Q: What does r2SCAN give for ordered ScSe0.5S0.5 (P-6m2)?
A: The density is 4.32 g/cm³, the energy above competing phases is 92 meV/atom, the cohesive energy is 5.31 eV/atom and the states at Fermi level is 0.54 per eV per atom.

Task: estimate the HSEsol result for thallium bismuth selenide (TlBiSe2) (R-3m).
Answer: theoretical band gap 0.39 eV